With r²SCAN, we obtain for Na2AgZrO4 [C2/m] a V/N of 12.6 Å3/atom.
With GGA-PBE, we obtain for Ti4Ni3Al5 [Amm2] a crystal density of 4.80 g/cm^3, an energy above the lowest-energy combination of other phases of 19 meV atom⁻¹, a cohesive energy per atom of 4.89 eV per atom and a density of states at the Fermi energy of 0.92 per eV per atom.